Si(110)–SiO2 interface, Si atom (bonded to 4 O at 1.57 to 1.74 Å; 2.4 Å from the defect's centre; 2.1 Å into the amorphous SiO2 from the interface) at interstitial H (charge +1; 3.0 Å into the amorphous SiO2 from the interface) in a stack; HSE (remark: one small model of the interface); IAO-derived net atomic charge q(Si) in the ground state 1.83 e
HfO2/SiO2 on Si(001) (model 2), Si atom (bonded to 4 O at 1.60 to 1.63 Å; 2.2 Å into the amorphous SiO2 from the Si/SiO2 interface at the channel's lower face) in a stack; HSE (remark: one small model of the interface); IAO-derived net atomic charge q(Si) in the ground state 1.83 e